1. YAgTeSe (No. 10): HSEsol computed smallest direct gap 1.354 eV
2. PbZnTe2 (No. 160), +2% biaxial strain in the (0001) plane: HSE06+D3 volume 35.7 Å³ per atom
3. Cs2K2Mg4Sb3As (No. 107): r²SCAN mean electron mass 0.19 electron masses
4. MnPt4Ni5 (No. 83): GGA-PBEsol (remark: doubtful) energy of formation -0.04 eV per atom
5. MoCo3SiGe3 (P1), at 5 GPa: r²SCAN lattice constant a 4.628 Å, lattice constant b 4.644 Å, lattice constant c 4.654 Å, density 8.613 g/cm³, mean distance to the nearest neighbour 2.342 Å, shortest distance from Mo to its first shell of neighbours 2.426 Å
6. MnPtSi2 (No. 4): GGA-PBEsol density of states within about 0.2 eV of the Fermi level 0.311 states/eV per atom, spin polarisation near the Fermi level -37.62 %, largest spin moment on one atom 1.118 μB
7. Re13Fe3 (No. 38): PBEsol+DMFT largest lasting moment of a d shell in the paramagnet 0.695 μB, largest instantaneous moment of a d shell 1.929 μB, mass enhancement of the quasiparticles 1.348
8. HgIn4Sb4S (R3m): r²SCAN volume 33.6 Å³ per atom
9. CsRbK4Cl6 (C2/m): LDA computed band gap 5.08 eV
10. Sr2NiH4 (No. 139): SevenNet-l3i5+D3(BJ) (machine-learned potential) energy of formation -0.34 eV per atom
11. Co4RuNi (No. 187): PET-OMat-S (machine-learned potential) energy of formation 0.08 eV per atom
12. Ge3S2Te4 (No. 156), at 4 GPa: N12-SX density of states within about 0.2 eV of the Fermi level 0.431 states/eV per atom